First-principles data

| Crystal | Space group | Case | Functional | Remark | Result |
|---|---|---|---|---|---|
| amorphous In-Ga-Zn oxide (In:Ga:Zn = 2:1:3) | - | O atom (bonded to 1 In and 3 Zn at 1.88 to 2.17 Å), defect-free, quenched sample 4 | DFT-r2SCAN | such values missed their lab check; a learned potential made the glass | ¹⁷O C_Q -2.11 MHz; asymmetry parameter η of the electric field gradient tensor 0.84 |
| diamond-cubic Ge | Fd-3m | Ni on Ge's site, in its lowest form at each charge | DFT-HSE06 | the spin is unsure | relaxation volume (charge state -1, electron reservoir at the VBM) -6.5 Å3; V_rel (q = -1, EF = CBM) -14.6 Å3; lowest (most negative or least positive) strain derivative of the formation energy among defect orientations, (001) biaxial tension, charge state -1, Fermi level at the valence band maximum -65 meV/%; upper bound over defect orientations of the formation energy change per unit tensile biaxial strain in the (001) plane, charge -1, Fermi level at VBM 90 meV/%; lowest slope of formation energy vs. tensile strain among defect orientations, uniaxial stress along [110], charge -1, Fermi level at the valence band maximum -64 meV/%; strain coefficient of the formation energy (tension positive) for uniaxial loading along [110] with free lateral relaxation, most positive over orientations, charge -1, Fermi level at EV 44 meV/% |
| crystalline AlP (F-43m) containing 6.25 Se_P impurities per hundred P sites (1.5×10²¹ cm⁻³) | - | periodic charge-neutral doping, pristine r2SCAN lattice constants, SOC not included | HSE06 on r²SCAN geometries | not checked against measurements | band velocity at EF normalised to the undoped value after correction for band folding by the dopant array 1.04; Bloch character of the unfolded band at the Fermi energy 91 %; Se contribution to the band at the Fermi level 4.0 %; contribution of the replaced host atom to the band at the Fermi surface before doping 2.6 % |
| pristine Pt(111) | - | surface Pt atom (bonded to 9 Pt, and to O of the adsorbate; 0.1 Å above the adsorbate-free surface's top heavy atom; one of 3 alike) beside reacted H2O2 (split into 2 × OH (on Pt)), coverage = 0.94/nm2 | PBEsol ΔSCF on r²SCAN+rVV10 geometries | other products may be lower | Pt 4f7/2 BE (vs. EF, one-point calibration to experiment) 71.17 eV; binding energy offset of the platinum 4f7/2 photoemission peak from the substrate's own peak 0.11 eV |
| the reaction Al(CH3)2Cl* → Al(CH3)2* + Cl* on Al-terminated θ-CuAl2(001) precovered with 2.2 Me-amd per nm² | - | 1.83 nm² cell, Me-amd: N,N'-dimethylacetamidinate | optB88-vdW//rev-vdW-DF2 | the same calculation in rev-vdW-DF2 missed its lab check on clean surfaces' barriers; the layer rearranges into a lower form than its reference; the layer has a lower arrangement that the search missed; counts from the reactant's rearranged layer; the top may be too high, as its layer is in a higher form than the reactant's | activation energy from the adsorbed reactant 0.46 eV |
| amorphous In-Ga-Zn-O (In:Ga:Zn = 2:3:1) | - | In atom (bonded to 6 O; 3.78 Å from the defect) at an O vacancy with one H 2.9 Å away (charge -1; as H on metal; the missing O was bonded to 1 In and 2 Ga; the metals nearest to the vacant site are Ga at 1.4 Å, Ga at 1.6 Å, In at 2.2 Å, Ga at 2.8 Å and Ga at 3.5 Å) | LAK on r²SCAN geometries | such values missed their lab check, which had only other elements; a learned potential made the glass; metals trap two of the electrons, and in HSE06 such forms are almost never as stable as charge +1 | indium-115 quadrupolar coupling C_Q -220 MHz |
| the aqueous cleavage of the Si-O bond of Si(OH)3-OGe(OH)3 (a cluster model of SiGe's oxide) by OH⁻ with N(CH3)4⁺ | - | 3 further explicit waters, etchant at 1 mol/L, its parts already together, associative path | r²SCAN-D4/SMD//B3LYP-D4 | this method missed its lab check | ΔG of the reactant complex vs. separated reactants (25 °C) -37.2 kJ mol⁻¹; G_rel of the Si–O bond-forming, H-transfer transition state TS1 (25 °C, zero at separated reactants) 8.1 kJ mol⁻¹; ΔGIM relative to the sum of the isolated reactants (adduct intermediate, T = 25 °C) -8.3 kJ mol⁻¹; ΔG of TS2 vs. separated reactants (Si–O cleavage, 25 °C) 7.9 kJ mol⁻¹; ΔG of the product complex vs. separated reactants (25 °C) -26.5 kJ mol⁻¹ |
| quartz (silica) | P3221, no. 154 | Mg_Si–N_O, charge-state-specific ground-state geometry | DFT-HSE06 | depends on the cell's size; not checked against measurements | relaxation volume (charge state +1, electron reservoir at the VBM) -17.9 Å3; V_rel (q = +1, EF = CBM) -1.1 Å3 |
| Ga vacancy near the Al2SiO5/GaN(0001) interface | - | 6.1 Å into GaN from interface 1, Ga-polarity (0001) face of GaN touching Al2SiO5, 4 bonds to N | DFT-HSE06 | one site in one model; this method missed its lab check | vertical charge transition level above the GaN VBM (charge -2 → -3) 2.88 eV; E(q = -3, geometry of q = -2) − E(q = -3, relaxed geometry) 0.73 eV; vertical charge transition level above the GaN VBM (charge -3 → -2) 1.60 eV; E(q = -2, geometry of q = -3) − E(q = -2, relaxed geometry) 0.55 eV; offset ΔQ of the potential energy minima in the configuration coordinate diagram, -2/-3 2.1 amu^½ Å |
| gas-phase abstraction pathway from Al(CH3)3 + CF3 to Al(CH2)(CH3)2 + CHF3 | - | - | ωB97X-D3(BJ) | - | q_Al (Hirshfeld, product 1) 0.56 e; length of the newly formed C–H bond in the second product 1.10 angstrom; C-H Mayer BO (bond formed, product 2) 0.99; Hirshfeld charge of the carbon atom in the second product 0.21 e |
| transition state of the gas-phase ligand exchange TaCp(CO)4 + AlCl3 → TaCl(CO)4 + AlCpCl2 | - | singlet channel, step 1 out of 2 | ωB97X-D3(BJ) | - | length of the Ta–C bond that is cleaved in the reaction 2.45 angstrom; Mayer bond order for the tantalum–carbon bond that undergoes cleavage in the reaction 1.23; length of the Al–Cl bond that is cleaved in the reaction 2.15 angstrom; Mayer bond order for the aluminum–chlorine bond that undergoes cleavage in the reaction 0.95; Ta–Cl separation for the bond created by the reaction 3.01 angstrom; Ta-Cl Mayer bond order (bond formed by the reaction) 0.26 |
| Si–N bond cleavage in Si(CH3)2(NH2)-NHSiH3 (a cluster model of SiCN) by H2PO4⁻ in aqueous solution | - | extra explicit waters: 3, etchant: 1 M, mechanism: associative | PBE0-D3(BJ)/SMD//B3LYP-D4 | this method missed its lab check; the change with temperature is unreliable; ωB97M-V's Si-N barriers are far below those from measured etch rates | decadic logarithm of the Eyring–Polanyi rate per bond in s⁻¹ at 80 °C with etchant at 1 mol dm⁻³ 4.9; decadic logarithm of the Eyring–Polanyi rate per bond in s⁻¹ at 160 °C with etchant at 1 mol dm⁻³ 4.6 |
| gas-phase reaction Ag(hfac)(PH3) → Ag(hfac) + PH3 | - | hfac: hexafluoroacetylacetonato | a collision-limit estimate on CCSD(T)//PBE0-D3(BJ) | not checked against measurements | upper-bound log10 k(p→∞) at 200 °C, with k in s⁻¹ 3.8; upper-bound log10 k(p→∞) at 300 °C, with k in s⁻¹ 6.2; upper-bound log10 k(p→∞) at 400 °C, with k in s⁻¹ 7.8 |
| Hf_Al point defect close to the interface of amorphous HfO2 on amorphous Al2O3 | - | within a-Al2O3, 0.4 Å beyond interface 1, first shell of 5 O | DFT-HSE06 | one site in one model | M_tot (spin) for charge state -1 0.00 Bohr magnetons; nearest-neighbour distance of the Hf atom (Hf–O), q = -1 2.054 angstrom; IAO charge on the hafnium atom (q = -1) 1.08 e |
| pristine Ir(111) | - | Ru atom (in C7H9Ru; bonded to 5 C, and to 4 Ir of the surface) of the adsorbed product of the step Ru(EtCp)2 → Ru(EtCp)* + EtCp*, coverage = 0.98/nm2 | r²SCAN ΔSCF on r²SCAN+rVV10 geometries | its lab check passed, but had no case like this; its calibration, in a metal, may not carry over; the product may have lower forms; less sure for a transition metal in a compound | Ru 3d5/2 BE (vs. EF, one-point calibration to experiment) 279.70 eV |
| hexagonal MoC (molybdenum monocarbide) | P-6m2, no. 187 | vacancy-mediated migration of silver, replacing molybdenum, with a molybdenum-site vacancy as its partner | HSE06 on r²SCAN geometries | not checked against measurements; a hybrid on so coarse a k-mesh is unreliable in a metal; activation energies built on it missed their lab check | migration barrier within the (001) plane 3.76 eV |
| hexagonal V2AlC (vanadium aluminum carbide) | P63/mmc, no. 194 | Nb_Al defect | RPBE on r²SCAN geometries | not checked against measurements | heat of solution of niobium (references: bulk Nb and bulk Al) 0.92 eV |
| InAlP2 (P-4m2) with Si on 6.25% of the In sites (6.8×10²⁰ cm⁻³) | - | ordered alloy, periodic array of neutral dopants, at the undoped r2SCAN lattice, no spin-orbit coupling | HSE06 on r²SCAN geometries | not checked against measurements; the sampled k-points may miss some valleys | Fermi energy measured from the bottom of the conduction band in the dopant-free host with as many added electrons and a uniform neutralizing background 0.309 eV |
| diamond (carbon) | - | Tc_C defect, charge +1, spin 1, about Td symmetry, nucleus: C with 4 C at 1.52 to 1.54 Å, 5.06 Å from the atom with the most spin, mean of 12 alike | DD-PBE0 on HSE06 geometries | - | isotropic ¹³C hyperfine coupling constant 0.70 MHz; dipolar part of the ¹³C hyperfine interaction, (A∥ − A_iso)/2 0.17 MHz; integrated spin magnetization in the atom's Voronoi volume 0.001 electrons |
| ZrCl4 on AlN(10-10) where each outermost Al holds one OH and each outermost N holds one H | - | molecular adsorbate, areal density 1.08 nm⁻² | HSE06-D3//r²SCAN+rVV10 | not checked against measurements; the surface is metastable, as it has a lower form | adsorption energy, defined as E(adsorbate/surface) − E(surface) − E(free adsorbate) -2.54 eV |
| gaseous BBr2PH2 | - | - | ωB97X-D3(BJ) | - | molecular dipole moment 1.04 D |
| cubic OsAl | Pm-3m, no. 221 | isolated [110] wire in vacuum, 0.45 nm in diameter,, Al3Os2 per period, 5 atoms in total | PBEsol on rescaled r²SCAN geometries | this method missed its lab check on elements' work functions; partly reconstructed from the ideal cut | work function Φ 4.14 eV |
| WCl5···Si(OSiH3)3 reactant complex on the gas-phase pathway to WCl4 + SiCl(OSiH3)3 | - | triplet; second reactant: a molecular model of an E′ centre, which is a threefold Si with an unpaired electron; surface modeled: silica | ωB97M-V//ωB97X-D3(BJ) | not checked against measurements; strong spin-orbit coupling is left out | H_rel (298 K, separated reactants as zero) -56.8 kJ mol⁻¹ |
| bare Ru(0001) surface | - | one impact of a neutral 75 eV Ar atom, incident along the surface normal, impact point 0.1 Å from the centre of the widest gap among the topmost atoms, path 1.46 Å from one top Ru and 1.58 Å from another top Ru, substrate at 0 K | r²SCAN molecular dynamics | one trajectory, not a mean | Ar projectile depth at deepest penetration (from the topmost host atom, positive downward) 0.93 angstrom; closest approach d_min of the incident particle to any Ru atom 1.29 angstrom; maximum Ru recoil energy in the slab 36.98 eV |
| single interstitial Rh atom in a-TiSi2O6 | - | charge state +3, EF at midgap, averaged over the lowest-energy site of each cell | DFT-r2SCAN | not checked against measurements; a learned potential made the glass | formation energy in the Rh-rich limit (bulk Rh reference) 3.32 eV; solution energy relative to a free rhodium atom -2.09 eV |
| CHC(CF3)O* dissociation to CC(CF3)O* + H* at the (100) surface of rhodium | - | - | r²SCAN+rVV10//rev-vdW-DF2 | not checked against measurements | reaction energy for separately adsorbed reactants and products 0.24 eV |
| fluorinated bixbyite In2O3(111), with 3.4 F per nm² | - | ligand transfer F* + AlCl(CH3)2 → Cl* + AlF(CH3)2, which hands Cl to a top In atom (originally bonded to 3 O and 3 F), 1.78 nm² cell | rev-vdW-DF2//r²SCAN+rVV10 | r2SCAN+rVV10 missed its lab check on barriers; a higher saddle may lie on the way; a lower path may exist; the saddle may be that of another motion | transition-state energy relative to the separated reactants -0.81 eV; activation energy of the reverse reaction, measured from the adsorbed products 1.59 eV |
| bare m-HfO2(001) surface | - | C atom (bonded to 2 H, C and Zn, and to Hf of the surface) of intact adsorbed ZnEt2, coverage = 0.95/nm2 | PBEsol ΔSCF on r²SCAN+rVV10 geometries | not checked against measurements; the surface is metastable, as it has a lower form | C 1s XPS binding-energy shift relative to C bonded to 2 H, C and Zn in gas-phase DEZn -0.13 eV |
| hexagonal VSi2 (vanadium disilicide) | P6222, no. 180 | oxygen atoms inserted at random interstitial positions, c = 5.8/100 per lattice site, FM starting guess, static ions, averaged over current directions, 1/ρ = 1/ρ_↑ + 1/ρ_↓ | PBEsol + Kubo-Greenwood | not checked against measurements; spin mixing could raise it; the host has few or slow carriers, so it may be off severalfold; the interstitials may not be on their most stable site; another site could change it twofold or more; not fully relaxed | ρ_res 198 micro-ohm cm; residual resistivity per unit defect concentration 34 μΩ cm per % of sites |
| amorphous indium zinc oxide with an atomic In:Zn ratio of 1:2 | - | O atom (bonded to 1 In and 2 Zn; to 2 In and 2 Zn without the defect; 3.21 Å from the defect) at interstitial H (charge -1; as H on metal; nearest metals Zn at 1.6 Å, Zn at 1.9 Å, In at 2.2 Å, Zn at 3.0 Å and In at 3.4 Å) | LAK on r²SCAN geometries | such values missed their lab check; a learned potential made the glass; usually not the lowest form at this charge | ¹⁷O C_Q 4.09 MHz |
| OH* → H* + O* step on Si-terminated Mo3Si(110) carrying a preadsorbed oxygen density of 11.8 per nm² | - | surface cell area 1.35 nm² | r²SCAN+rVV10//rev-vdW-DF2 | the same calculation in rev-vdW-DF2 missed its lab check on clean surfaces' barriers; the layer has a lower arrangement that the search missed; the surface itself rearranges; the layer rearranges into a higher form than its reference, and a lower one may exist | difference in gas-referenced transition-state energy between the covered and clean surfaces (covered − clean) -0.35 eV |
| Al(CH3)3* → Al(CH3)2* + CH3* on the (110) face of RhAl, Al/Rh-terminated, with 3.0 PF3 nm⁻² preadsorbed | - | surface cell area 1.01 nm² | rev-vdW-DF2 | this method missed its lab check on clean surfaces' barriers; a bond is so stretched that an adsorbate may be little more than its pieces; an adsorbed state may be short-lived | activation energy from the adsorbed reactant 0.06 eV |